DFT results

With r2SCAN, we obtain for Ag4Sn (I4/m, no. 87) an average volume per atom of 18.5 A^3/atom.
Calculations on β-quartz GeO2 with revTPSS yield a CBM effective mass of 0.39 m_0.